DFT results

Within B2GP-PLYP-D3(BJ)//ωB97X-D3(BJ), gaseous ZrBr3 (name: zirconium tribromide) is found to have a vertical ionization energy of 7.77 eV.
An In atom (neighbours O at 2.14, 2.17, 2.18, 2.24, 2.27 and 2.37 Å; nearest metal Ga at 2.99 Å; 3.95 Å from the defect) at an O vacancy (charge +1; the missing O was bonded to 2 In and 1 Ga; nearest metals In at 2.1 Å, In at 2.3 Å, Ga at 3.3 Å, In at 3.4 Å and In at 3.6 Å) in a-In-Ga-O (cation ratio In:Ga = 1:1) was studied in LAK on r2SCAN geometries (remark: not checked against measurements; a learned potential made the glass; it may ionize in a larger cell; the isotropic part lacks core polarization; this form is never the stable one in HSE06), where its isotropic ¹¹⁵In hyperfine coupling equals 100 MHz, its principal ¹¹⁵In hyperfine value (smallest in size) equals 99.0 MHz, its principal ¹¹⁵In hyperfine value (middle in size) equals 100 MHz and its principal ¹¹⁵In hyperfine value (largest in size) equals 102 MHz.
Within ωB97M(2)//PBE0-D3(BJ), the gas-phase reaction SiMe3(NHiPr) → SiMe3(NH2) + propene (remark: not checked against measurements) is found to have an activation enthalpy at 298 K (one step) of 288.8 kJ/mol.
interstitial H in a TiN(001)/m-HfO2(010)/TiN(001) stack with an excess of 7.5 O per nm² (2.1 Å from the electrode's outer plane at interface 1, 9.4×10¹³ per cm²) was studied in r2SCAN meta-GGA (remark: one site in one model; only its sign was checked against measurements), where its shift of the electron barrier (positive if the effective work function rises) equals -0.01 eV.
Within ωB97M-V/C-PCM//B3LYP-D4, the aqueous oxidation of the Si-H bond of Si(SiH3)(PH2)(OH)-H (a cluster model of silicon with phosphorus) by H2O2 (3 further explicit waters, etchant at 1 mol/L, multistep oxidation) (remark: this method missed its lab check) is found to have a Gibbs energy of the reactant complex relative to the separated reactants (25 °C) of 24.0 kJ/mol, a Gibbs energy of the intermediate relative to the separated reactants (adduct, 25 °C) of 82.6 kJ/mol, a Gibbs energy of the second transition state relative to the separated reactants (H-O forms, Si-H breaks, O-O breaks and H transfer, 25 °C) of 125.6 kJ/mol and a Gibbs energy of the product complex relative to the separated reactants (25 °C) of -427.5 kJ/mol.
Within rev-vdW-DF2, a single Mo adatom on α-cristobalite SiO2(101) with 4.9 F per nm² (unreacted with the surface) (remark: the same calculation in r2SCAN+rVV10 missed its lab check; rests on an intact structure that is metastable against reacting with the surface) is found to have a binding energy against the free atom (positive if bound) of 0.20 eV.
a substrate-free Hf0.5Zr0.5O2 film with a thickness of 6 cation layers, cut parallel to the (001) plane of the polar Pca21 crystal (polar axis c, Hf and Zr in alternate planes, with 2 H2O taken up on each face and 1 × (H⁺ taken off on the positive face and H⁺ added on the negative face) per 26 Å² cell) was studied in HSE06 on r2SCAN+rVV10 geometries (remark: this method missed its lab check; sensitive to the arrangement of H; the k-mesh can miss a band edge), where its ionisation energy (from the bulk band edge, polarization's positive face) equals 6.80 eV and its ionisation energy (from the bulk band edge, polarization's negative face) equals 6.14 eV.
The initial uptake of MoCl5 after the inhibitor hexafluoroacetylacetone (enol) (100 Pa; a full layer wherever it stays) on bare TiN(100) versus amorphous SiO2 with 4.1 OH per nm² (precursor at 10 Pa) was studied in transition-state theory on optB88-vdW//r2SCAN+rVV10 (no better than guessing on published processes) (remark: r2SCAN+rVV10 missed its lab check on sticking probabilities; first steps on ideal surfaces, not a film's selectivity; one patch of a glass that a learned potential made; the limits are for a further step that takes 1 s or no time; the slab has a lower form; this approach missed its lab check on selectivity; uptake on SiO2 may be too low; uptake on TiN(100) may be too low), where its lower limit of log10 of the uptake rate on TiN(100) over that on SiO2 (250 °C) equals -33.8, its lower limit of log10 of the uptake rate on TiN(100) over that on SiO2 (400 °C) equals -27.3, its lower limit of log10 of the uptake rate on TiN(100) over that on SiO2 (550 °C) equals -22.7, its upper limit of log10 of the uptake rate on TiN(100) over that on SiO2 (250 °C) equals -11.7, its upper limit of log10 of the uptake rate on TiN(100) over that on SiO2 (400 °C) equals -10.1 and its upper limit of log10 of the uptake rate on TiN(100) over that on SiO2 (550 °C) equals -8.7.
the in-plane V_Se–V_Se complex in freestanding single-layer 2H-WSe2 was studied in rev-vdW-DF2 (remark: not checked against measurements), where its binding energy (positive if they attract) (between neutral defects) equals 0.04 eV.
Ag on Hf's site in monoclinic HfO2 [P21/c] (net spin 0 μB at charge -1 and 1 μB at charge -2) was studied in r2SCAN meta-GGA (remark: such energies were too low in their lab check), where its vertical emission energy if radiative (electron capture at charge -1) equals 1.93 eV and its vertical photoionization energy (electron release from charge -2) equals 3.98 eV.
An O atom (bonded to 2 Si at 1.60 Å with an angle of 139°; 4.9 Å into the amorphous SiO2 from the interface) in a stack of 4H-SiC(11-20) with an overlayer of SiO2 was studied in r2SCAN ΔSCF on HSE06 geometries (remark: atoms' shifts narrowly missed their lab check; one small model of the interface), where its core-level O 1s binding-energy shift (relative to the mean line inside the amorphous SiO2) equals 0.18 eV.
Within ωB97M-V//ωB97X-D3(BJ), the gas-phase dissociation YCl3(NCMe) → YCl2(NCMe) + Cl (NCMe: acetonitrile) (remark: not checked against measurements) is found to have a bond dissociation energy at 0 K of 5.23 eV.